Simulation summary

At the PBEsol+D3(BJ) level, a (110)-oriented surface of zinc blende boron monophosphide (slab thickness = 11.3 Å) shows a surface energy γ of 2.7 J/m².
At the revPBE level, a (110)-oriented surface of γ-copper monobromide (F-43m) (slab thickness = 10.1 Å) (remark: doubtful: it includes the strain energy of another functional's geometry) shows a surface energy γ of 0.0 J/m².
At the vdW-DF-C09 level, a (010)-oriented surface of Bi4ClO4P (C2/m) (slab thickness = 7.7 Å) (remark: doubtful: it includes the strain energy of another functional's geometry) shows a surface energy γ of 0.9 J/m².
At the PBE level, a (11-20)-oriented surface of Cd3Se2Te2Zn (P3m1) (slab thickness = 8.9 Å) shows a surface energy γ of 0.1 J/m².
At the PBEsol level, a (001)-oriented surface of wolframite-type scandium orthotantalate (slab thickness = 7.7 Å) shows a surface energy γ of 1.5 J/m².
At the WC level, a (010)-oriented surface of Al2AsGa2P3 (Cm) (slab thickness = 7.8 Å) (remark: doubtful: it includes the strain energy of another functional's geometry) shows a surface energy γ of 0.8 J/m².
At the PW91 level, the (110) surface of HfZrC2 (P4/mmm) (7.0 Å film) (remark: doubtful: it includes the strain energy of another functional's geometry) shows a surface energy γ of 1.8 J/m².
In the lab, the (110) surface of GaP (F-43m) shows a surface energy of 1.9 J/m² (zinc-blende, (110) face). According to r²SCAN, a (110)-oriented surface of 3C-gallium monophosphide (slab thickness = 11.5 Å) has a surface energy γ of 0.9 J/m².
At the PBE level, a (11-20)-oriented surface of Al2As2GaP (P3m1) (slab thickness = 4.0 Å) shows a surface energy γ of 0.6 J/m².
At the MACE-MPA-0 (machine-learned potential) level, the (11-20) surface of SnCdTe2 (R-3m) (6.7 Å film) shows a surface energy γ of 0.3 J/m².
At the optB88-vdW level, the (100) surface of LiIr3 (Imm2) (8.0 Å film) (remark: doubtful: it includes the strain energy of another functional's geometry) shows a surface energy γ of 3.0 J/m².
At the LDA level, a (11-20)-oriented surface of CGe3 (P-6m2) (slab thickness = 3.6 Å) (remark: doubtful: it includes the strain energy of another functional's geometry) shows a surface energy γ of 0.4 J/m².
According to RPBE, a (101)-oriented surface of L10 FeNi (P4/mmm) (slab thickness = 8.1 Å) (remark: doubtful: it includes the strain energy of another functional's geometry) has a surface energy γ of 2.1 J/m².
According to PBE, the (001) surface of rock-salt YSb (Fm-3m) (15.3 Å film) (remark: doubtful: it includes the strain energy of another functional's geometry) has a surface energy γ of 0.5 J/m².
At the PET-OMAD-S+D3(BJ) (machine-learned potential) level, a (010)-oriented surface of ordered Sb2Se1.5Te1.5 (C2/m) (slab thickness = 4.1 Å) shows a surface energy γ of 0.5 J/m².
According to PET-OMat-S (machine-learned potential), the (10-10) surface of ZrTaC2 (R-3m) (5.6 Å film) has a surface energy γ of 3.2 J/m².